First-principles data

Compound & Symmetry & System & Theory & Remark & Isotropic ¹⁷⁷Hf hyperfine coupling a [MHz] & Axial ¹⁷⁷Hf hyperfine coupling b (A∥ = a + 2b) [MHz] \\
\hline
ordered Hf0.5Zr0.5O2 & Pc, monoclinic & Sc_Hf–Y_Zr complex, polar orthorhombic phase, Hf and Zr in alternate (001) planes, charge -1, spin 1/2, about C1 symmetry, nucleus: Hf with 7 O at 2.03 to 2.26 Å, 4.55 Å from the atom with the most spin & HSE06 & this charge is never the stable one; the isotropic part lacks core polarization & 4.32 & 1.61 \\
monoclinic HfO2 & P21/c & C on O's site next to S on O's site, charge -1, spin 1/2, on the O site with 4 Hf at a mean 2.20 Å and the O site with 3 Hf at a mean 2.08 Å, about C1 symmetry, nucleus: Hf with 6 O at 2.08 to 2.31 Å and 1 C at 2.17 Å, 2.17 Å from the atom with the most spin & r2SCAN on HSE06 geometries & this charge is never the stable one; the isotropic part lacks core polarization & 182 & 14.0 \\